Relaxed structures from a DFT study of Mo on Si's site at the Si core of the 90° Shockley partial in SiC (F-43m)

They can include metastable forms and reference structures, such as a clean host or a free molecule. Learned potentials proposed many of the starting structures, and made any amorphous part.

The defect in the dipole's cell (C288MoSi287, charge -1, net moment 1 μB), relaxed in r2SCAN:
576
Lattice="15.0888 -15.1411 0.0158 16.9147 15.1411 -0.0209 0 0 12.3218" pbc="T T T"
C 12.055 -10.415 0.01
Si 13.838 -9.777 0.009
C 8.443 -7.883 0.018
C 13.824 -7.882 0.007
Si 15.609 -7.252 0.006
Si 10.24 -7.237 0.007
C 15.645 -5.362 0.006
C 20.928 -5.381 0.006
Si 22.701 -4.788 0.022
Si 6.601 -4.698 0.014
Si 12.087 -4.708 0.004
Si 17.432 -4.733 0.004
C 22.754 -2.901 0.023
C 27.847 -2.917 0.007
C 6.529 -2.817 0.009
C 12.188 -2.82 0.003
C 17.539 -2.844 0.001
Si 2.881 -2.195 0.008
Si 14.025 -2.191 0.005
C 2.616 -0.308 0.024
C 14.29 -0.309 0.003
Si 0.814 0.321 0
C 16.278 2.213 -0.002
C 27.269 2.158 0.005
Si 18.077 2.843 -0.006
Si 29.045 2.83 -0.007
Si 12.811 2.889 -0.005
C 18.154 4.734 0
C 23.55 4.682 0.028
C 12.866 4.761 0.004
Si 25.352 5.332 0.005
Si 9.35 5.377 -0.007
Si 14.626 5.374 0.002
Si 19.949 5.355 0.004
C 9.342 7.239 -0.002
C 14.637 7.255 0.005
C 19.967 7.252 0.002
Si 11.105 7.849 0.021
Si 16.4 7.887 -0.001
Si 21.756 7.887 0.007
C 11.083 9.714 0.047
C 16.364 9.775 -0.005
C 21.73 9.786 -0.004
Si 12.828 10.354 0.005
Si 18.129 10.41 -0.008
C 18.033 12.299 -0.017
Si 14.472 12.907 -0.018
Si 10.824 0.47 0.114
Si 23.544 2.756 0.065
Si 24.524 -2.325 0.17
C 25.058 -0.5 0.605
C 26.592 -0.494 1.315
Mo 8.71 0.376 1.31
C 13.054 -12.935 1.545
Si 14.817 -12.295 1.548
C 14.739 -10.406 1.548
C 20.034 -10.369 1.531
Si 16.508 -9.771 1.546
C 11.131 -7.887 1.548
C 16.492 -7.884 1.545
C 21.777 -7.881 1.539
Si 12.93 -7.25 1.548
Si 18.263 -7.251 1.544
Si 23.549 -7.296 1.55
C 12.965 -5.35 1.549
C 18.293 -5.368 1.543
Si 20.068 -4.753 1.545
Si 9.358 -4.655 1.516
Si 14.77 -4.726 1.546
C 20.15 -2.868 1.539
C 14.877 -2.835 1.547
C 9.401 -2.72 1.468
Si 16.693 -2.202 1.539
Si 11.32 -2.139 1.527
C 22.173 -0.382 1.488
C 16.937 -0.316 1.524
Si 18.759 0.312 1.497
Si 30.176 0.312 1.509
C 3.263 2.228 1.53
C 13.644 2.227 1.54
C 18.961 2.2 1.527
C 8.434 2.403 1.495
Si 20.794 2.804 1.533
Si 4.99 2.9 1.513
Si 10.195 2.904 1.523
Si 15.42 2.852 1.539
C 15.497 4.739 1.541
C 20.847 4.709 1.542
C 26.245 4.666 1.539
C 10.233 4.786 1.538
Si 6.702 5.4 1.509
Si 11.99 5.378 1.544
Si 17.274 5.368 1.54
C 22.667 7.249 1.549
C 17.292 7.26 1.54
Si 13.749 7.873 1.547
Si 19.071 7.891 1.54
C 13.716 9.751 1.548
C 19.042 9.787 1.535
Si 15.465 10.396 1.536
Si 20.823 10.43 1.534
C 15.373 12.282 1.523
Si 17.113 12.931 1.521
C 16.89 14.822 1.515
Si 11.132 -9.803 1.552
Si 7.544 -7.232 1.561
C 23.544 -5.446 1.559
C 7.546 -5.305 1.551
Si 25.293 -4.84 1.625
C 3.83 -2.814 1.554
Si 21.925 -2.273 1.553
Si 26.966 -2.33 1.554
Si 5.626 -2.149 1.566
C 5.341 -0.263 1.591
C 11.731 -0.296 1.575
Si 3.489 0.341 1.552
Si 13.478 0.337 1.551
Si 26.27 2.728 1.551
Si 22.654 5.328 1.567
C 11.994 7.246 1.556
C 25.265 -2.995 1.714
C 24.385 2.107 1.656
Si 23.921 0.232 1.868
C 29.279 -0.336 3.009
Si 21.341 0.268 3.017
Si 27.403 0.264 2.962
Si 7.571 2.969 3.031
C 15.717 -12.926 3.087
Si 17.469 -12.287 3.089
C 12.052 -10.423 3.088
C 17.397 -10.402 3.085
Si 13.835 -9.781 3.086
Si 19.153 -9.762 3.08
C 8.443 -7.887 3.097
C 13.824 -7.886 3.086
C 19.133 -7.888 3.082
Si 15.608 -7.254 3.084
Si 20.897 -7.274 3.08
Si 10.237 -7.23 3.085
C 15.646 -5.365 3.084
C 20.904 -5.415 3.085
C 10.255 -5.305 3.076
Si 22.671 -4.847 3.091
Si 12.077 -4.698 3.088
Si 17.431 -4.733 3.082
Si 6.649 -4.647 3.099
C 22.677 -3.02 3.089
C 27.85 -2.902 3.101
C 12.159 -2.803 3.095
C 17.535 -2.846 3.079
C 6.641 -2.692 3.103
Si 2.873 -2.198 3.085
Si 14.016 -2.185 3.087
Si 19.325 -2.223 3.076
Si 8.595 -2.137 3.072
C 9.187 -0.38 3.145
C 2.63 -0.307 3.079
C 14.292 -0.305 3.102
C 19.548 -0.334 3.055
Si 0.828 0.323 3.066
Si 16.098 0.325 3.08
Si 10.887 0.366 3.091
C 16.286 2.213 3.075
C 21.659 2.156 3.095
C 27.244 2.163 3.064
C 5.824 2.346 3.071
C 11.032 2.255 3.076
Si 18.085 2.841 3.071
Si 29.034 2.819 3.059
Si 12.794 2.863 3.081
C 12.855 4.744 3.084
C 18.16 4.735 3.078
C 23.546 4.68 3.128
C 7.577 4.82 3.057
Si 25.353 5.328 3.087
Si 9.35 5.394 3.068
Si 14.621 5.366 3.081
Si 19.955 5.357 3.082
C 14.633 7.249 3.085
C 9.341 7.252 3.082
C 19.976 7.262 3.08
Si 11.109 7.846 3.1
Si 16.398 7.884 3.08
Si 21.77 7.902 3.085
C 11.093 9.7 3.129
C 16.362 9.772 3.076
C 21.759 9.822 3.076
Si 12.828 10.358 3.093
Si 18.126 10.408 3.073
C 18.029 12.297 3.063
Si 14.467 12.917 3.054
Si 6.049 0.496 3.18
Si 23.533 2.757 3.185
Si 24.358 -2.349 3.267
C 23.846 -0.514 3.731
Si 8.132 0.497 4.316
C 22.306 -0.502 4.403
C 26.735 -0.38 4.547
C 13.039 -12.939 4.62
Si 14.81 -12.3 4.625
C 14.735 -10.41 4.627
C 20.03 -10.364 4.63
Si 11.151 -9.781 4.629
Si 16.505 -9.774 4.625
C 11.141 -7.876 4.624
C 16.489 -7.887 4.625
C 21.777 -7.873 4.625
Si 18.259 -7.254 4.622
Si 23.549 -7.285 4.636
Si 7.543 -7.237 4.639
Si 12.936 -7.246 4.625
C 12.972 -5.352 4.621
C 18.288 -5.374 4.623
C 23.545 -5.428 4.644
C 7.548 -5.313 4.638
Si 20.061 -4.766 4.622
Si 9.366 -4.68 4.64
Si 14.774 -4.726 4.623
C 20.136 -2.892 4.62
C 3.808 -2.832 4.623
C 14.885 -2.838 4.621
Si 21.907 -2.329 4.61
Si 26.961 -2.273 4.631
Si 5.579 -2.152 4.628
Si 16.696 -2.202 4.619
C 16.94 -0.317 4.617
Si 3.433 0.335 4.634
Si 13.449 0.342 4.65
Si 18.741 0.315 4.6
Si 30.155 0.309 4.568
C 3.254 2.229 4.619
C 13.647 2.225 4.622
C 18.95 2.205 4.615
C 8.437 2.322 4.562
Si 15.426 2.848 4.617
Si 20.775 2.819 4.62
Si 26.34 2.807 4.637
Si 4.981 2.906 4.619
Si 10.2 2.907 4.601
C 15.497 4.737 4.621
C 20.84 4.719 4.627
C 26.28 4.71 4.622
C 10.216 4.772 4.611
Si 22.647 5.339 4.649
Si 6.699 5.408 4.6
Si 11.985 5.37 4.624
Si 17.275 5.366 4.619
C 11.989 7.238 4.638
C 17.291 7.257 4.62
C 22.663 7.255 4.631
Si 13.749 7.867 4.626
Si 19.07 7.886 4.62
C 13.718 9.743 4.627
C 19.037 9.78 4.614
Si 15.464 10.396 4.615
Si 20.816 10.421 4.614
C 15.371 12.287 4.601
Si 17.113 12.932 4.599
C 16.89 14.824 4.579
Si 25.302 -4.827 4.683
C 25.279 -2.974 4.739
C 9.402 -2.778 4.656
Si 11.294 -2.145 4.651
C 5.187 -0.282 4.662
C 11.619 -0.261 4.698
C 24.558 2.141 4.741
Si 24.989 0.258 4.953
C 7.8 -0.291 6.007
Si 21.513 0.259 6.048
Si 8.319 -2.149 6.111
C 19.636 -0.337 6.101
C 29.362 -0.339 6.123
Si 27.568 0.263 6.08
C 21.691 2.158 6.137
C 5.872 2.258 6.146
Si 7.589 2.936 6.109
C 7.577 4.794 6.132
Si 9.345 5.387 6.148
C 18.031 12.299 6.145
Si 14.472 12.907 6.142
C 15.708 -12.927 6.167
Si 17.458 -12.285 6.169
C 12.055 -10.416 6.17
C 17.394 -10.397 6.166
Si 13.838 -9.778 6.169
Si 19.148 -9.741 6.161
C 8.444 -7.886 6.18
C 13.824 -7.883 6.167
C 19.136 -7.867 6.163
Si 15.609 -7.253 6.166
Si 20.906 -7.251 6.163
Si 10.245 -7.246 6.169
C 15.646 -5.362 6.165
C 20.927 -5.378 6.167
C 10.278 -5.343 6.161
Si 22.701 -4.787 6.183
Si 6.601 -4.698 6.175
Si 12.092 -4.714 6.163
Si 17.432 -4.732 6.163
C 22.754 -2.9 6.184
C 27.847 -2.916 6.167
C 6.521 -2.809 6.172
C 12.199 -2.824 6.16
C 17.539 -2.843 6.16
Si 2.876 -2.196 6.17
Si 14.035 -2.195 6.163
Si 19.337 -2.22 6.152
C 2.62 -0.308 6.18
C 14.31 -0.313 6.166
Si 0.814 0.321 6.158
Si 16.099 0.324 6.152
Si 6.041 0.36 6.183
C 16.284 2.213 6.159
C 27.269 2.157 6.165
C 11.076 2.351 6.155
Si 18.081 2.843 6.155
Si 23.544 2.756 6.226
Si 29.045 2.829 6.153
Si 12.828 2.899 6.159
C 18.156 4.734 6.161
C 23.55 4.681 6.19
C 12.87 4.767 6.166
Si 25.353 5.33 6.166
Si 14.63 5.378 6.163
Si 19.95 5.355 6.165
C 9.34 7.244 6.159
C 14.638 7.257 6.166
C 19.967 7.253 6.163
Si 11.105 7.851 6.18
Si 16.401 7.888 6.16
Si 21.756 7.887 6.168
C 11.082 9.715 6.208
C 16.364 9.775 6.156
C 21.73 9.787 6.158
Si 12.828 10.354 6.166
Si 18.128 10.409 6.153
Si 24.524 -2.324 6.331
Si 10.927 0.501 6.284
C 25.058 -0.5 6.766
Si 8.826 0.506 7.321
C 26.592 -0.494 7.476
C 9.414 -2.741 7.618
C 22.173 -0.381 7.65
C 8.452 2.32 7.63
C 13.052 -12.936 7.706
Si 14.815 -12.295 7.709
C 14.738 -10.406 7.708
C 20.028 -10.362 7.689
Si 11.134 -9.806 7.714
Si 16.507 -9.77 7.707
C 11.134 -7.893 7.71
C 16.491 -7.883 7.706
C 21.775 -7.879 7.699
Si 12.932 -7.254 7.709
Si 23.547 -7.294 7.711
Si 7.547 -7.231 7.721
Si 18.262 -7.249 7.704
C 12.97 -5.354 7.709
C 18.292 -5.367 7.704
C 23.543 -5.444 7.72
C 7.552 -5.3 7.71
Si 20.067 -4.751 7.707
Si 9.372 -4.665 7.673
Si 14.773 -4.728 7.707
C 20.15 -2.867 7.7
C 3.822 -2.815 7.716
C 14.883 -2.837 7.708
Si 21.925 -2.272 7.714
Si 26.966 -2.33 7.715
Si 16.697 -2.202 7.7
Si 5.608 -2.144 7.731
Si 11.343 -2.15 7.686
C 11.764 -0.297 7.741
C 16.944 -0.317 7.687
Si 3.473 0.342 7.719
Si 13.507 0.328 7.716
Si 18.764 0.312 7.659
Si 30.175 0.312 7.669
C 3.256 2.23 7.69
C 13.652 2.221 7.702
C 18.964 2.2 7.689
Si 26.27 2.727 7.713
Si 15.427 2.85 7.701
Si 20.796 2.805 7.694
Si 4.978 2.909 7.674
Si 10.204 2.946 7.686
C 15.497 4.738 7.703
C 20.848 4.71 7.703
C 26.245 4.664 7.7
C 10.22 4.797 7.699
Si 22.655 5.329 7.728
Si 6.696 5.404 7.67
Si 11.99 5.38 7.705
Si 17.275 5.368 7.701
C 11.99 7.244 7.717
C 17.291 7.26 7.702
C 22.668 7.251 7.711
Si 13.748 7.872 7.708
Si 19.071 7.891 7.701
C 13.715 9.75 7.709
C 19.04 9.787 7.697
Si 15.463 10.395 7.697
Si 20.821 10.431 7.697
C 15.371 12.281 7.684
Si 17.111 12.93 7.683
C 16.888 14.822 7.674
Si 25.292 -4.839 7.786
C 5.31 -0.258 7.764
C 24.385 2.107 7.817
C 25.264 -2.995 7.875
Si 23.921 0.232 8.029
C 9.117 -0.28 9.026
Si 27.403 0.264 9.123
C 15.713 -12.926 9.248
C 17.394 -10.401 9.246
Si 13.836 -9.782 9.249
Si 19.15 -9.758 9.241
C 13.824 -7.887 9.248
C 19.131 -7.885 9.243
Si 15.609 -7.255 9.247
Si 20.896 -7.272 9.242
Si 10.24 -7.233 9.246
C 15.646 -5.365 9.246
C 20.904 -5.414 9.246
C 10.262 -5.311 9.233
Si 12.084 -4.703 9.248
Si 17.431 -4.733 9.245
C 17.536 -2.846 9.242
Si 2.868 -2.197 9.25
Si 14.026 -2.189 9.249
Si 19.325 -2.222 9.239
Si 8.612 -2.101 9.188
C 2.615 -0.306 9.243
C 19.549 -0.334 9.218
C 29.279 -0.336 9.17
Si 0.821 0.323 9.228
Si 10.881 0.346 9.246
Si 16.105 0.323 9.246
Si 21.342 0.269 9.18
C 11.017 2.239 9.218
C 16.288 2.212 9.238
C 27.244 2.163 9.225
C 5.813 2.362 9.222
Si 18.087 2.841 9.234
Si 29.034 2.819 9.221
Si 7.575 2.948 9.176
Si 12.789 2.853 9.238
C 12.847 4.736 9.244
C 18.161 4.736 9.239
C 7.578 4.806 9.202
Si 25.353 5.328 9.248
Si 9.342 5.398 9.236
Si 14.618 5.362 9.243
Si 19.957 5.358 9.243
C 14.63 7.245 9.246
C 9.339 7.253 9.243
C 19.978 7.264 9.241
Si 16.396 7.882 9.241
Si 21.773 7.906 9.246
C 16.36 9.77 9.237
C 21.764 9.829 9.236
Si 18.125 10.407 9.234
C 18.026 12.295 9.224
Si 14.466 12.916 9.216
Si 17.464 -12.285 9.251
C 12.052 -10.424 9.251
C 8.444 -7.886 9.258
Si 22.67 -4.846 9.253
Si 6.655 -4.634 9.255
C 22.677 -3.02 9.25
C 27.849 -2.903 9.262
C 12.171 -2.808 9.254
C 6.649 -2.668 9.252
C 14.304 -0.308 9.27
Si 6.008 0.51 9.349
C 21.66 2.157 9.257
Si 23.533 2.757 9.346
C 23.547 4.681 9.29
Si 11.108 7.845 9.263
C 11.092 9.699 9.29
Si 12.827 10.357 9.255
Si 24.358 -2.349 9.428
C 23.846 -0.514 9.892
Si 8.114 0.507 10.349
C 22.306 -0.502 10.565
C 26.735 -0.381 10.708
Si 30.154 0.309 10.73
C 8.43 2.321 10.704
C 16.887 14.824 10.742
C 13.039 -12.939 10.783
Si 14.81 -12.3 10.788
C 14.735 -10.409 10.79
C 20.029 -10.36 10.789
Si 11.151 -9.78 10.792
Si 16.505 -9.774 10.788
C 11.141 -7.873 10.787
C 16.489 -7.887 10.787
C 21.778 -7.877 10.782
Si 18.26 -7.254 10.784
Si 23.549 -7.286 10.8
Si 7.545 -7.231 10.798
Si 12.936 -7.246 10.788
C 12.971 -5.351 10.786
C 18.288 -5.375 10.785
C 23.545 -5.429 10.806
C 7.551 -5.304 10.794
Si 20.061 -4.766 10.784
Si 25.302 -4.828 10.845
Si 9.37 -4.666 10.782
Si 14.774 -4.726 10.787
C 20.137 -2.892 10.782
C 3.813 -2.829 10.782
C 9.418 -2.752 10.772
C 14.884 -2.838 10.787
Si 21.907 -2.329 10.772
Si 26.961 -2.273 10.792
Si 16.696 -2.203 10.783
Si 5.59 -2.135 10.791
Si 11.301 -2.148 10.809
C 5.162 -0.275 10.821
C 11.59 -0.269 10.841
C 16.94 -0.318 10.783
Si 3.421 0.338 10.798
Si 13.431 0.339 10.804
Si 18.741 0.315 10.764
C 3.25 2.231 10.779
C 13.639 2.221 10.779
C 18.95 2.205 10.778
Si 15.42 2.845 10.778
Si 20.775 2.819 10.782
Si 26.34 2.807 10.798
Si 4.977 2.912 10.777
Si 10.19 2.897 10.759
C 15.494 4.735 10.781
C 20.841 4.72 10.788
C 26.281 4.711 10.783
C 10.213 4.766 10.768
Si 22.648 5.341 10.81
Si 6.701 5.401 10.755
Si 11.981 5.365 10.788
Si 17.274 5.365 10.78
C 11.987 7.235 10.799
C 17.29 7.256 10.78
C 22.665 7.258 10.791
Si 13.747 7.865 10.788
Si 19.07 7.887 10.781
C 13.717 9.741 10.788
C 19.038 9.781 10.774
Si 15.463 10.395 10.776
Si 20.818 10.425 10.775
C 15.37 12.286 10.762
Si 17.112 12.931 10.762
C 25.279 -2.975 10.9
C 24.559 2.141 10.902
Si 24.99 0.259 11.114
C 7.799 -0.359 11.946
Si 8.331 -2.137 12.223
Si 21.513 0.259 12.209
Si 27.569 0.263 12.242
C 15.71 -12.926 12.33
Si 17.461 -12.285 12.331
C 17.396 -10.397 12.329
Si 19.151 -9.744 12.324
C 19.138 -7.869 12.325
Si 20.908 -7.255 12.324
C 10.269 -5.326 12.318
Si 19.336 -2.22 12.314
C 19.636 -0.338 12.263
C 29.361 -0.339 12.286
Si 16.087 0.325 12.312
Si 6.074 0.363 12.315
C 21.691 2.158 12.298
C 5.867 2.259 12.296
C 11.063 2.329 12.299
Si 7.586 2.931 12.27
C 7.578 4.794 12.286
